Simulation summary

r2SCAN meta-GGA run on amorphous In-Ga-Zn oxide (In:Ga:Zn = 2:3:1), Ga atom (bonded to 4 O; 2.84 Å from the defect) at an O vacancy (charge 0; the missing O was bonded to 2 In and 1 Ga; nearest metals Ga at 1.5 Å, In at 1.7 Å, In at 2.5 Å, Ga at 2.8 Å and Zn at 3.1 Å) (remark: such values missed their lab check; a learned potential made the glass) finished: C_Q (e²qQ/h) of ⁷¹Ga = -5.0 MHz, electric field gradient asymmetry parameter = 0.80